DFT results

polar o-phase (Pca21) Hf₀.₅Zr₀.₅O₂ (011) film with 8 layers of metal ions and vacuum on both sides, polar axis c, Hf and Zr in alternate planes, with 5 H2O taken up on each face per 37 Å² cell
functional: r2SCAN on r2SCAN+rVV10 geometries
remark: the same calculation in r2SCAN+rVV10 missed its lab check; includes the effect of the field from its faces' net charge; rough, as the bare film leaves this phase
reaction energy per H₂O taken up by the bare film (negative if exothermic): -0.939 eV

a free-standing (111) film of 2 cation layers cut from polar orthorhombic (Pca21) HfO2, polar axis c, with 4 H2O taken up on each face per 45 Å² cell
functional: LDA on r2SCAN+rVV10 geometries
remark: the same calculation in r2SCAN+rVV10 missed its lab check; includes the effect of the field from its faces' net charge
reaction energy per H₂O taken up by the bare film (negative if exothermic): -1.552 eV